Computed values

r2SCAN + one-dimensional multiphonon theory with HSE06 coupling gives an As_Ga center in β-gallium sesquioxide (C2/m, No. 12) (4-fold O-coordinated Ga site, mean distance 1.84 Å, total magnetic moment 0 μB for q = +2 and 1 μB for q = +1) (remark: one charge is never the lowest (negative U); the host also self-traps holes; the repulsion is overstated; such values missed their lab check badly, and real capture can be far faster) a direct multiphonon-emission cross section for valence-band hole capture at 300 K, q = +1 of 2.8e-22 cm². r2SCAN + one-dimensional multiphonon theory with HSE06 coupling predicts that a Zr_Sc center in bixbyite scandium sesquioxide (6-fold O-coordinated Sc site, mean distance 2.12 Å, total magnetic moment 1 μB for q = 0 and 0 μB for q = -1) (remark: one charge is never the lowest (negative U); such values missed their lab check badly, and real capture can be far faster) has a σ_n(T = 300 K) for direct multiphonon capture of an electron at a defect of charge 0 of 2.4e-18 cm². DD-r2SCAN + one-dimensional multiphonon theory with HSE06 coupling gives an Au_Si center in zincblende Si0.5Ge0.5 (atomically ordered alloy, net magnetization 0 μB/cell (q = -1), 1 μB/cell (q = -2)) (remark: the spin is unsure; the same atoms are lower as another defect; such values missed their lab check badly, and real capture can be far faster) a σ_n(T = 300 K) for direct multiphonon capture of an electron at a defect of charge -1 of 3.3e-17 cm². r2SCAN + one-dimensional multiphonon theory with HSE06 coupling predicts that C on O's site in monoclinic ZrO2 (P21/c) (on the O site with 4 Zr neighbours at a mean 2.21 Å, net spin 1 μB at charge -1 and 0 μB at charge -2) (remark: one charge is never the lowest (negative U); the host also self-traps holes; from an extrapolated curve; other routes probably dominate; such values missed their lab check badly, and real capture can be far faster) has a direct multiphonon-emission cross section for valence-band hole capture at 300 K, q = -2 of 1.6e-20 cm². DD-r2SCAN + one-dimensional multiphonon theory with HSE06 coupling gives a V_O-V_O pair in monoclinic hafnium(IV) oxide (on O bonded to 4 Hf at 2.20 Å on average and O bonded to 3 Hf at 2.08 Å on average, magnetization 1 μB per cell at charge +1 and 0 μB per cell at charge 0) (remark: other routes probably dominate; depends on where the coupling is taken; such values missed their lab check badly, and real capture can be far faster) a σ_n(T = 300 K) for direct multiphonon capture of an electron at a defect of charge +1 of 6.1e-19 cm². r2SCAN + one-dimensional multiphonon theory with HSE06 coupling predicts that a vacancy of Al next to a vacancy of N in wurtzite AlN (P63mc) (net spin 1 μB at charge +1 and 0 μB at charge 0, in a metastable form at charge 0) (remark: from an extrapolated curve; such values missed their lab check badly, and real capture can be far faster) has a direct multiphonon-emission cross section for valence-band hole capture at 300 K, q = 0 of 7.9e-18 cm². HSE06 + one-dimensional multiphonon theory predicts that a Sc_Ce center in ceria (ceric oxide) (spin magnetic moments of 1 and 0 μB in charge states 0 and -1, respectively) (remark: from an extrapolated curve; such values missed their lab check badly, and real capture can be far faster) has a σ_n(T = 300 K) for direct multiphonon capture of an electron at a defect of charge 0 of 5.4e-20 cm², a σ_n(T = 150 K) for direct multiphonon capture of an electron at a defect of charge 0 of 4.9e-21 cm², a σ_n(T = 450 K) for direct multiphonon capture of an electron at a defect of charge 0 of 2.8e-19 cm², a direct multiphonon electron capture coefficient at 300 K for the defect in charge state 0 of 3.1e-13 cm³/s and an E_a of the electron capture cross section around 300 K, defect initially in charge state 0 of 0.11 eV. r2SCAN + one-dimensional multiphonon theory with HSE06 coupling gives a V_Al center in rhombohedral lanthanum aluminium oxide (R-3c, No. 167) (spin magnetic moments of 3 and 2 μB in charge states +2 and +1, respectively) (remark: the same atoms are lower as another defect; the spin is unsure; from an extrapolated curve; such values missed their lab check badly, and real capture can be far faster) a direct multiphonon-emission cross section for valence-band hole capture at 300 K, q = +1 of 7.4e-19 cm². HISS + one-dimensional multiphonon theory with HSE06 coupling gives Mg on Ga's site next to a vacancy of Ga in wurtzite GaN (P63mc) (net spin 2 μB at charge -2 and 1 μB at charge -3) (remark: the pair isn't bound at some charges; from an extrapolated curve; other routes probably dominate; such values missed their lab check badly, and real capture can be far faster) a direct multiphonon-emission cross section for valence-band hole capture at 300 K, q = -3 of 4.1e-24 cm². HISS + one-dimensional multiphonon theory with HSE06 coupling gives a Cr_Ge center in rutile germanium(IV) oxide (P42/mnm, No. 136) (spin magnetic moments of 1 and 2 μB in charge states +1 and 0, respectively) (remark: a lower electronic state was found; other routes probably dominate; depends on where the coupling is taken; such values missed their lab check badly, and real capture can be far faster) a direct multiphonon-emission cross section for valence-band hole capture at 300 K, q = 0 of 8.2e-20 cm². HISS + one-dimensional multiphonon theory with HSE06 coupling predicts that a Cl_C center in carbon (Fd-3m, No. 227) (spin magnetic moments of 2 and 3 μB in charge states +1 and 0, respectively) (remark: the spin is unsure; from an extrapolated curve; other routes probably dominate; such values missed their lab check badly, and real capture can be far faster) has a σ_n(T = 300 K) for direct multiphonon capture of an electron at a defect of charge +1 of 1.2e-22 cm². HSE06 + one-dimensional multiphonon theory gives a vacancy of Ti in tetragonal SrTiO3 (I4/mcm) (net spin 1 μB at charge -3 and 0 μB at charge -4) (remark: one charge is never the lowest (negative U); depends on the cell's size; may include a distortion of the host itself; such values missed their lab check badly, and real capture can be far faster) a σ_n(T = 300 K) for direct multiphonon capture of an electron at a defect of charge -3 of 3.4e-18 cm², a σ_n(T = 150 K) for direct multiphonon capture of an electron at a defect of charge -3 of 9.6e-19 cm², a σ_n(T = 450 K) for direct multiphonon capture of an electron at a defect of charge -3 of 8e-18 cm², a direct multiphonon electron capture coefficient at 300 K for the defect in charge state -3 of 3.9e-11 cm³/s and an E_a of the electron capture cross section around 300 K, defect initially in charge state -3 of 0.06 eV. HISS + one-dimensional multiphonon theory with HSE06 coupling predicts that a Co_Ti center in anatase titanium(IV) oxide (I41/amd, No. 141) (μ_tot(q = +2) = 3 μB, μ_tot(q = +1) = 2 μB, q = +1 in a metastable atomic configuration) (remark: the same atoms are lower as another defect; the spin is unsure; the carrier changes its orbital on the way; the host also self-traps holes; from an extrapolated curve; such values missed their lab check badly, and real capture can be far faster) has a direct multiphonon-emission cross section for valence-band hole capture at 300 K, q = +1 of 5.7e-16 cm². r2SCAN + one-dimensional multiphonon theory with HSE06 coupling predicts that Ag on Zn's site in zinc-blende ZnSe (F-43m) (net spin 1 μB at charge 0 and 0 μB at charge -1) (remark: from an extrapolated curve; such values missed their lab check badly, and real capture can be far faster) has a direct multiphonon-emission cross section for valence-band hole capture at 300 K, q = -1 of 2.2e-14 cm². HSE06 + one-dimensional multiphonon theory gives a N_i center in bixbyite diindium trioxide (Ia-3, No. 206) (spin magnetic moments of 0 and 1 μB in charge states +3 and +2, respectively) (remark: from an extrapolated curve; such values missed their lab check badly, and real capture can be far faster) a σ_n(T = 300 K) for direct multiphonon capture of an electron at a defect of charge +3 of 2.1e-14 cm², a σ_n(T = 150 K) for direct multiphonon capture of an electron at a defect of charge +3 of 4.7e-14 cm², a σ_n(T = 450 K) for direct multiphonon capture of an electron at a defect of charge +3 of 1.2e-14 cm², a direct multiphonon electron capture coefficient at 300 K for the defect in charge state +3 of 5.2e-07 cm³/s and an E_a of the electron capture cross section around 300 K, defect initially in charge state +3 of -0.03 eV. HISS + one-dimensional multiphonon theory with HSE06 coupling gives a V_B center in c-boron nitride (μ_tot(q = +1) = 2 μB, μ_tot(q = 0) = 3 μB, q = +1 in a metastable atomic configuration) (remark: may be a broken-symmetry spin state; such values missed their lab check badly, and real capture can be far faster) a direct multiphonon-emission cross section for valence-band hole capture at 300 K, q = 0 of 1.6e-15 cm². DD-r2SCAN + one-dimensional multiphonon theory with HSE06 coupling gives a V_Si-Sc_Si pair in 4H-carborundum (on a hexagonal Si lattice site and a quasi-cubic Si lattice site, respectively, total spin moment 3 μB in the -2 charge state and 2 μB in the -3 charge state) (remark: the same atoms are lower as another defect; the spin is unsure; the pair isn't bound at some charges; from an extrapolated curve; other routes probably dominate; such values missed their lab check badly, and real capture can be far faster) a σ_n(T = 300 K) for direct multiphonon capture of an electron at a defect of charge -2 of 1.7e-21 cm². DD-r2SCAN + one-dimensional multiphonon theory with HSE06 coupling gives a Ge_La center in hexagonal lanthanum sesquioxide (P-3m1, No. 164) (spin magnetic moments of 0 and 1 μB in charge states +1 and 0, respectively) (remark: one charge is never the lowest (negative U); from an extrapolated curve; other routes probably dominate; such values missed their lab check badly, and real capture can be far faster) a σ_n(T = 300 K) for direct multiphonon capture of an electron at a defect of charge +1 of 1.1e-15 cm². HSE06 + one-dimensional multiphonon theory predicts that an Os_In center in zincblende indium monophosphide (spin magnetic moments of 0 and 1 μB in charge states +1 and 0, respectively) (remark: from an extrapolated curve; other routes probably dominate; such values missed their lab check badly, and real capture can be far faster) has a σ_n(T = 300 K) for direct multiphonon capture of an electron at a defect of charge +1 of 2.1e-16 cm², a σ_n(T = 150 K) for direct multiphonon capture of an electron at a defect of charge +1 of 1.8e-16 cm², a σ_n(T = 450 K) for direct multiphonon capture of an electron at a defect of charge +1 of 1.9e-16 cm², a direct multiphonon electron capture coefficient at 300 K for the defect in charge state +1 of 8.5e-09 cm³/s and an E_a of the electron capture cross section around 300 K, defect initially in charge state +1 of 0.00 eV. HISS + one-dimensional multiphonon theory with HSE06 coupling gives a H_i center in 2H-tungsten(IV) selenide (P63/mmc, No. 194) (spin magnetic moments of 0 and 1 μB in charge states +1 and 0, respectively) (remark: the carrier changes its orbital on the way; from an extrapolated curve; near or past the s-wave limit, so it only shows fast capture; such values missed their lab check badly, and real capture can be far faster) a σ_n(T = 300 K) for direct multiphonon capture of an electron at a defect of charge +1 of 3.2e-13 cm². r2SCAN + one-dimensional multiphonon theory with HSE06 coupling predicts that a defect pair of a vanadium interstitial and a substitutional gold dopant in elemental silicon-I (spin magnetic moments of 2 and 3 μB in charge states 0 and -1, respectively) (remark: other routes probably dominate; such values missed their lab check badly, and real capture can be far faster) has a σ_n(T = 300 K) for direct multiphonon capture of an electron at a defect of charge 0 of 6.6e-17 cm². r2SCAN + one-dimensional multiphonon theory with HSE06 coupling predicts that Ge on Si's site next to P on Si's site in beta-Si3N4 (P63/m) (net spin 1 μB at charge 0 and 0 μB at charge -1, in a metastable form at charge -1) (remark: one charge is never the lowest (negative U); near or past the s-wave limit, so it only shows fast capture; such values missed their lab check badly, and real capture can be far faster) has a σ_n(T = 300 K) for direct multiphonon capture of an electron at a defect of charge 0 of 1.7e-13 cm². HSE06 + one-dimensional multiphonon theory gives a N_Ge-B_Ge pair in germanium-I (spin magnetic moments of 2 and 1 μB in charge states -2 and -3, respectively) (remark: one charge is never the lowest (negative U); the spin is unsure; a lower electronic state was found; it has rearranged away from the named sites; the pair isn't bound at some charges; from an extrapolated curve; other routes probably dominate; depends on where the coupling is taken; such values missed their lab check badly, and real capture can be far faster) a direct multiphonon-emission cross section for valence-band hole capture at 300 K, q = -3 of 1.3e-18 cm², a direct multiphonon-emission cross section for valence-band hole capture at 150 K, q = -3 of 1.5e-20 cm², a direct multiphonon-emission cross section for valence-band hole capture at 450 K, q = -3 of 1.2e-17 cm², a hole capture coefficient C_p at 300 K by direct multiphonon capture, initial charge state -3 of 2.5e-11 cm³/s and an activation energy of the hole capture cross section near 300 K for charge state -3 of 0.16 eV. r2SCAN + one-dimensional multiphonon theory with HSE06 coupling predicts that a H_i center in zincblende gallium monophosphide (F-43m, No. 216) (μ_tot(q = +1) = 0 μB, μ_tot(q = 0) = 1 μB, q = +1 in a metastable atomic configuration) (remark: one charge is never the lowest (negative U); other routes probably dominate; such values missed their lab check badly, and real capture can be far faster) has a direct multiphonon-emission cross section for valence-band hole capture at 300 K, q = 0 of 2.5e-18 cm².